Calculated properties

Within HISS, an O vacancy with added N near the interface of amorphous HfO2 on amorphous SiO2 (1.2 Å into the amorphous HfO2 from interface 1) (remark: one site in one model; a nearby site is lower; a lower state of another sort isn't counted; a lower structure may be missing; not checked against measurements) is found to have a passivation reaction energy (negative if exothermic) exchanging atoms with N2 molecules (Fermi level at mid-gap of amorphous HfO2) of 0.60 eV and a passivation reaction energy (negative if exothermic) from NH3, releasing 3/2 H2 (Fermi level at mid-gap of amorphous HfO2) of 1.83 eV.